Calculated properties

amorphous InGaZnO₄, O atom (bonded to 3 In; 1.93 Å from the defect) at interstitial H (charge -1; as a hydroxyl; nearest metals Ga at 2.3 Å, In at 2.8 Å, In at 2.9 Å, In at 3.2 Å and In at 3.3 Å) by DFT-r2SCAN (remark: not checked against measurements; a learned potential made the glass; it may ionize in a larger cell; metals trap two of the electrons, and in HSE06 such forms are almost never as stable as charge +1; without the cell's charged background, about 0.2 eV higher per unit of positive charge; with the core hole its sign may differ) => initial-state O 1s binding-energy shift (relative to its element's mean in the defect-free film) -0.71 eV, initial-state O 1s binding-energy shift (relative to the same atom without the defect) -0.33 eV